Task: estimate the PET-MAD (a learned potential) result for a (10-13) grain boundary in Ru with C in hole 1 and C in hole 2 and S for its roomy atom, in a 2-fold cell.
Answer: segregation energy per point defect -0.392 eV and excess volume per unit grain boundary area 0.632 angstrom

Q: What does r²SCAN (our DFT code, relaxing) give for a Σ7(123) grain boundary in Co with S in hole 1 and P in hole 2?
A: The segregation energy per point defect is -1.50 eV, the grain boundary energy is -0.687 J m⁻² and the excess volume per unit grain boundary area is 0.958 angstrom.

Q: What does r²SCAN (VASP, relaxed) give for S for Si in the film (site 2, with 4 Si as neighbours) at a contact of amorphous Ti0.50Si0.50 on Si, sample 18?
A: The energy change on segregation from the bulk is -1.13 eV, the change in electron barrier height (ΔΦ$_B$,n) is -0.798 eV and the volume change on adding the dopant is 1.12 Å^3.

Task: estimate the r²SCAN (our DFT code, four layers) result for chemisorbed O on 1 ML of Co on Ru-covered Os(0001) strained by -4%.
Answer: O adsorption energy at 1/4 ML coverage -3.11 eV, incremental adsorption energy of O from 1/4 to 1/2 ML coverage -2.59 eV, work function change at 1/4 ML 0.51 eV and perpendicular O vibrational frequency at 1/4 ML 415 cm⁻¹